Computed values

According to DFT-r2SCAN, Ba2AlTeO6 [#166] has a field gradient Vzz (Al) of 1.68 ×10²¹ V/m², a field gradient's asymmetry (Al) of 0.00, a quadrupole coupling size (Al) of 5.94 MHz and a highest NQR line (Al) of 1.78 MHz.
According to r²SCAN+rVV10, C10H8Cl2N2OPb [#5] has a gap slope with pressure of -13.7 meV/GPa, a computed gap slope with log volume of 0.20 eV, a computed least direct gap slope with log volume of 0.66 eV and a hydrostatic bulk modulus of 14.3 GPa.
According to r²SCAN+rVV10, KScP2Se7 [#5] has a band centre from the valence band top (filled shells, Se 4p) of -2.01 eV.
According to DFT-r2SCAN, CsCl-type MgRh [#221] has a nearest neighbours (Mg–Rh) of 2.68 Å.
According to DFT-r2SCAN, ordered Ta1.5Nb0.5CAs [#156] has a states at the Fermi level per eV per atom of its element (Ta 5d) of 0.44, a states at the Fermi level per eV per atom of its element (Nb 4d) of 0.54, a states at the Fermi level per eV per atom of its element (C 2p) of 0.074, a states at the Fermi level per eV per atom of its element (As 4s) of 0.014 and a states at the Fermi level per eV per atom of its element (As 4p) of 0.15.
According to DFT-HSE06, Ag2Al2GeS6 [C2/m] has a computed least direct gap of 2.35 eV and a computed band gap with spin-orbit coupling of 2.11 eV.
At the r²SCAN+rVV10 level, C16H16N2O4S [#4] shows an energy of formation of -0.10 eV/atom.
According to DFT-r2SCAN, YZrAs [#129] has a field gradient Vzz (As) of 0.18 ×10²¹ V/m², a field gradient's asymmetry (As) of 0.00, a quadrupole coupling size (As) of 1.34 MHz and a highest NQR line (As) of 0.668 MHz.